First-principles data

PBE predicts that the Au$_2$Sc (100) surface (#139) (d$_{slab}$ = 3.5 Å) has an electronic density of states near the Fermi level (within about 0.2 eV) of 0.801 states/eV per atom.
PBE gives BaHfSbBi (#160) an electronic density of states near the Fermi level (within about 0.2 eV) of 0.238 states/eV per atom and a Fermi velocity averaged over the Fermi surface of 5.630 10⁵ m/s.
PBE predicts that PtSb$_2$ (#164) has an electronic density of states near the Fermi level (within about 0.2 eV) of 0.554 states/eV per atom and a Fermi velocity averaged over the Fermi surface of 9.173 10⁵ m/s.
PBE predicts that NiSi (#59) has an electronic density of states near the Fermi level (within about 0.2 eV) of 0.271 states/eV per atom and a Fermi velocity averaged over the Fermi surface of 5.852 10⁵ m/s.
PBE+D3(BJ) predicts that a sheet of FeS (P4/nmm) (1 layer) has an electronic density of states near the Fermi level (within about 0.2 eV) of 0.493 states/eV per atom.
PBE predicts that the Ga$_6$NbTa (110) surface (#67) (d$_{slab}$ = 11.5 Å) has an electronic density of states near the Fermi level (within about 0.2 eV) of 0.526 states/eV per atom.
r2SCAN predicts that the PtMg$_2$Li (110) surface (#225) (d$_{slab}$ = 9.0 Å) has an electronic density of states near the Fermi level (within about 0.2 eV) of 0.401 states/eV per atom.
PBE predicts that the CoFe (11$\bar{2}$0) surface (#187) (d$_{slab}$ = 6.1 Å) (remark: doubtful) has an electronic density of states near the Fermi level (within about 0.2 eV) of 2.441 states/eV per atom.